Calculated properties

NbMoSe3S [P3m1] (-1.5% biaxial strain in the (0001) plane) was studied in r²SCAN+rVV10 (remark: doubtful: it includes the strain energy of another functional's geometry), where its energy relative to the unstrained cell equals 17.45 meV/atom.

Within rigid-ion Morse (force field), Fe2TiO5 [Cmcm] (-1.5% biaxial strain in the (100) plane) is found to have an energy relative to the unstrained cell of 4.256 meV/atom and a mean in-plane stress, positive in tension of -4.195 GPa.

ScB7N8 [Cm, no. 8] (+1% axial strain in the [010] direction) was studied in PBE+D3(BJ), where its energy relative to the unstrained cell equals 1.955 meV/atom and its uniaxial stress, positive in tension equals 6.826 GPa.

GeSi4C4Sn [Imm2, no. 44] (under biaxial strain of +1% in the (001) plane) was studied in LDA (remark: doubtful), where its energy relative to the unstrained cell equals 2.354 meV/atom.

Within PBEsol, In2PSb [P-4m2, no. 115] (shear strain of +1.2% between the [100] and [001] directions) is found to have an energy relative to the unstrained cell of 0.407 meV/atom and a shear stress of 0.368 GPa.

Within PBEsol, the magnesium zinc oxide Mg4ZnO5 [I4/m, no. 87] ((001) biaxial strain, ε∥ = +2%, ε⊥ = 0) is found to have an energy relative to the unstrained cell of 8.076 meV/atom and a mean in-plane stress, positive in tension of 6.884 GPa.

CaCH2O3Cl [C2/m, no. 12] (under biaxial strain of +1% in the (001) plane) was studied in PBE, where its energy relative to the unstrained cell equals 0.694 meV/atom and its mean in-plane stress, positive in tension equals 1.157 GPa.

Within PBEsol, MgZn2O3 [Imm2] (+2.4% uniaxial strain along [001], other dimensions held) is found to have an energy relative to the unstrained cell of 3.074 meV/atom and a uniaxial stress, positive in tension of 3.765 GPa.

BaSrTi2O6 [I4mm] (+1.5% uniaxial strain along [100]) was studied in PET-OMAD-S (machine-learned potential), where its energy relative to the unstrained cell equals 2.192 meV/atom and its uniaxial stress, positive in tension equals 3.826 GPa.

CdPbSeTe [R3m, no. 160] (under biaxial strain of -1.5% in the (0001) plane) was studied in PET-MAD-S 1.6 (machine-learned potential), where its energy relative to the unstrained cell equals 3.197 meV/atom and its mean in-plane stress, positive in tension equals -1.178 GPa.

Ti3VSi2Ge2 [Pm, no. 6] ((010) biaxial strain, ε∥ = +2.4%, ε⊥ = 0) was studied in SevenNet-0 (machine-learned potential), where its energy relative to the unstrained cell equals 13.59 meV/atom and its mean in-plane stress, positive in tension equals 5.629 GPa.

Within PBEsol, ScNbO4 [Pmn21] (-3% uniaxial strain along [001], other dimensions held) is found to have an energy relative to the unstrained cell of 9.459 meV/atom and a uniaxial stress, positive in tension of -8.753 GPa.

Within Stillinger-Weber (force field), wurtzite ZnTe [P63mc, no. 186] (under biaxial strain of +1% in the (0001) plane) is found to have an energy relative to the unstrained cell of 1.535 meV/atom and a mean in-plane stress, positive in tension of 0.877 GPa.

Hg2SSe [P3m1, no. 156] (under biaxial strain of -1.2% in the (0001) plane) was studied in PBEsol+D3(BJ), where its energy relative to the unstrained cell equals 1.710 meV/atom and its mean in-plane stress, positive in tension equals -0.855 GPa.

Within PET-OMat-S (machine-learned potential), stannite-type SnZnCu2Se4 (-3% axial strain in the [001] direction) is found to have an energy relative to the unstrained cell of 2.582 meV/atom and a uniaxial stress, positive in tension of -1.115 GPa.

Within PET-MAD-S 1.6 (machine-learned potential), Mg5ZnO6 [P31m] (+1% biaxial strain in the (10-10) plane) is found to have an energy relative to the unstrained cell of 1.280 meV/atom and a mean in-plane stress, positive in tension of 1.761 GPa.

Within GFN1-xTB (tight binding), HfTi3CN3 [Amm2, no. 38] (under biaxial strain of +0.75% in the (100) plane) is found to have an energy relative to the unstrained cell of 1.477 meV/atom and a mean in-plane stress, positive in tension of 2.942 GPa.

Within MACE-MPA-0 (machine-learned potential), the Fe-Mn-Pt-Ni compound FeMnPtNi [Pmmm, no. 47] (under biaxial strain of +1% in the (001) plane) is found to have an energy relative to the unstrained cell of 1.362 meV/atom and a mean in-plane stress, positive in tension of 1.670 GPa.

the strontium hafnium tin oxide Sr2HfSnO6 [I4/m, no. 87] (+1% axial strain in the [110] direction) was studied in LDA, where its energy relative to the unstrained cell equals 1.031 meV/atom and its uniaxial stress, positive in tension equals 2.542 GPa.

Within LDA, MgSnGe2Sb4 [Cm] (-1.5% uniaxial strain along [010]) (remark: doubtful) is found to have an energy relative to the unstrained cell of 2.321 meV/atom.

Within MACE-MPA-0 (machine-learned potential), the aluminum vanadium nitride Al3V3N8 [P-6, no. 174] (+1.6% uniaxial deformation along [1-100], cell otherwise fixed) is found to have an energy relative to the unstrained cell of 1.886 meV/atom and a uniaxial stress, positive in tension of 2.975 GPa.

Within PET-OMat-S (machine-learned potential), Fe3Ni3C2 [C2] (-4.5% uniaxial strain along [001], other dimensions held) is found to have an energy relative to the unstrained cell of 21.33 meV/atom and a uniaxial stress, positive in tension of -16.13 GPa.

wurtzite GaN (+2% uniaxial deformation along [1-100], cell otherwise fixed) was studied in Stillinger-Weber (force field), where its energy relative to the unstrained cell equals 5.014 meV/atom and its uniaxial stress, positive in tension equals 7.018 GPa.

Within SevenNet-l3i5+D3(BJ) (machine-learned potential), the barium strontium zirconium oxide BaSrZr2O6 [Imm2, no. 44] (under biaxial strain of -1% in the (010) plane) is found to have an energy relative to the unstrained cell of 3.165 meV/atom and a mean in-plane stress, positive in tension of -3.519 GPa.